First-principles data

Formula  Space group  Method  Remark  Computed energy band gap [eV]  measured
trigonal NiRuCl6  P-31c  r2SCAN+U+rVV10  -  0.14  -
orthorhombic TbFe2SiC  Cmcm  r²SCAN  4f levels left out  0.00  -
monoclinic PdGa2O5  P2/m  r²SCAN  -  1.02  -
α-As2Te3  C2/m  HSE  -  0.76  band gap 1.0 eV (298 K)